DFT results

At the r2SCAN level, Ti2Cu3 (Cmcm, orthorhombic) (strained +3% in shear between [001] and [100]) shows a mean nearest-neighbour (NN) spacing of 2.560 Å, a d_min(Cu–first shell) of 2.515 Å and a longest Cu–X distance (X = first-shell neighbor) of 2.835 Å.

According to PBEsol, ScIrSi3 (I4mm, tetragonal) (in the unit cell of YIrSi3) has a mean nearest-neighbour (NN) spacing of 2.466 Å and an average distance from the Sc site to its 17 nearest neighbors of 3.200 Å.

At the r2SCAN level, BaCdTiSe4 (P21/m) (on the lattice of BaSrTiSe4) shows a mean nearest-neighbour (NN) spacing of 2.551 Å and an average distance from the Cd site to its 6 nearest neighbors of 3.013 Å.

According to HSE06, Ca2ScFe3O8 (Cm, monoclinic) (in the unit cell of Ca2ScIn3O8) has a mean nearest-neighbour (NN) spacing of 2.109 Å and an average distance from the Fe site to its 6 nearest neighbors of 2.138 Å.

At the rev-vdW-DF2 level, Mo4S3SeTe4 (P3m1, trigonal) (+3% biaxial strain in (0001), no Poisson relaxation) shows a mean nearest-neighbour (NN) spacing of 2.611 Å, a d_min(Mo–first shell) of 2.479 Å and a longest Mo–X distance (X = first-shell neighbor) of 2.721 Å.

At the r2SCAN level, Ga6AsBi5 (C222, orthorhombic) (in the unit cell of Ga6AsSb5) shows a mean nearest-neighbour (NN) spacing of 2.567 Å and an average distance from the Bi site to its 4 nearest neighbors of 2.662 Å.

According to r2SCAN, Hf3Sn2O10 (R-3m, rhombohedral) (in the unit cell of Hf3Ti2O10) has a mean nearest-neighbour (NN) spacing of 2.128 Å and an average distance from the Sn site to its 8 nearest neighbors of 2.143 Å.

According to r2SCAN, ZrNbC2 (P4/mmm, tetragonal) (in the unit cell of TiNbC2) has a mean nearest-neighbour (NN) spacing of 2.204 Å and an average distance from the Zr site to its 6 nearest neighbors of 2.207 Å.

According to r2SCAN, Hf2Mo (C2/m, monoclinic) (in the unit cell of Ti2Mo) has a mean nearest-neighbour (NN) spacing of 2.648 Å and an average distance from the Hf site to its 14 nearest neighbors of 2.958 Å.

According to r2SCAN, NbMoCr3C2 (Cm) (+2% uniaxial strain along [001], other dimensions held) has a mean nearest-neighbour (NN) spacing of 2.132 Å, a d_min(Cr–first shell) of 2.034 Å and a longest Cr–X distance (X = first-shell neighbor) of 2.355 Å.

At the r2SCAN level, IrF4 (Fdd2, orthorhombic) (+1% biaxial strain in (100), no Poisson relaxation) shows a mean nearest-neighbour (NN) spacing of 1.928 Å, a d_min(Ir–first shell) of 1.873 Å and a longest Ir–X distance (X = first-shell neighbor) of 2.027 Å.

According to PBEsol, Na4Cd4P2BiSb (Pm, monoclinic) (strained +2.25% in shear between [100] and [010]) has a mean nearest-neighbour (NN) spacing of 2.779 Å, a d_min(Bi–first shell) of 2.940 Å and a longest Bi–X distance (X = first-shell neighbor) of 3.036 Å.

At the r2SCAN level, Cs2Lu2Bi2S (I4/mmm, tetragonal) (uniaxial [100] strain of +2.4%, laterally clamped) shows a mean nearest-neighbour (NN) spacing of 3.078 Å, a d_min(S–first shell) of 2.590 Å and a longest S–X distance (X = first-shell neighbor) of 2.652 Å.

According to HSE06, Sr2Sc2O5 (P4/mmm) (-3% uniaxial strain along [100], other dimensions held) has a mean nearest-neighbour (NN) spacing of 2.157 Å, a d_min(Sc–first shell) of 1.959 Å and a longest Sc–X distance (X = first-shell neighbor) of 2.053 Å.

At the PBEsol level, an ultrathin sheet of SnSe (biaxial in-plane strain ε = +6%) shows a mean nearest-neighbour (NN) spacing of 2.673 Å, a thickness excluding van der Waals radii of 2.675 Å, a d_min(Se–first shell) of 2.673 Å and a longest Se–X distance (X = first-shell neighbor) of 3.472 Å.

According to PBEsol, AgPd4Sn (F-43m) (on the lattice of AgCu4Sn) has a mean nearest-neighbour (NN) spacing of 2.595 Å and an average distance from the Pd site to its 6 nearest neighbors of 2.455 Å.

According to HSE06, CaZrO3 (I4/mcm, tetragonal) (in the unit cell of SrZrO3) has a mean nearest-neighbour (NN) spacing of 2.191 Å and an average distance from the Ca site to its 8 nearest neighbors of 2.718 Å.

At the r2SCAN level, Ti6CuGa2 (P-62m, hexagonal) (in the unit cell of Sc6CuGa2) shows a mean nearest-neighbour (NN) spacing of 2.837 Å and an average distance from the Ti site to its first coordination shell of 3.121 Å.

According to PBEsol, CeIr2P2 (I4/mmm, tetragonal) (in the unit cell of CeNi2P2) has a mean nearest-neighbour (NN) spacing of 2.351 Å and an average distance from the Ir site to its 4 nearest neighbors of 2.346 Å.

According to r2SCAN, a sheet of W3NbS7Se has a mean nearest-neighbour (NN) spacing of 2.421 Å, a thickness excluding van der Waals radii of 3.313 Å, a cell parameter a of 3.249 Å, a lattice constant b of 11.27 Å and an average distance from the Nb site to its 6 nearest neighbors of 2.497 Å.

According to r2SCAN, TaVMo (Imma, orthorhombic) (strained +1.2% in shear between [010] and [001]) has a mean nearest-neighbour (NN) spacing of 2.701 Å, a d_min(Mo–first shell) of 2.553 Å and a longest Mo–X distance (X = first-shell neighbor) of 2.575 Å.

According to HSE06, AlGaS2Te (Pmm2) (+1.5% shear strain between [100] and [001]) has a mean nearest-neighbour (NN) spacing of 2.343 Å, a d_min(Al–first shell) of 2.269 Å and a longest Al–X distance (X = first-shell neighbor) of 2.563 Å.

According to r2SCAN, V10Si6C (P-31m) (on the lattice of Mo10Si6C) has a mean nearest-neighbour (NN) spacing of 2.356 Å and an average distance from the V site to its first coordination shell of 2.483 Å.

At the r2SCAN level, Ca4CoNi3Ga8 (Cm, monoclinic) (in the unit cell of Ba4CoNi3Ga8) shows a mean nearest-neighbour (NN) spacing of 2.690 Å and an average distance from the Ca site to its first coordination shell of 3.537 Å.